Simulation summary

tetragonal Ag₂CoMnO₄ (I-4m2) by DFT (PBEsol) => magnetic moment 0.72 μB per atom
tetragonal TiVO₄ (I-4m2), (001) in-plane biaxial strain of +2.4% by PW91 => magnetic moment 0.17 μB per atom
orthorhombic Pd₄Co₂Si₃ (Amm2), AFM, alternating (010) planes by PW91 => magnetic moment 0.00 μB per atom
orthorhombic MnCoNi₂ (Pmmm), uniaxial strain ∥ [001]: -1% by PW91 => magnetic moment 0.00 μB per atom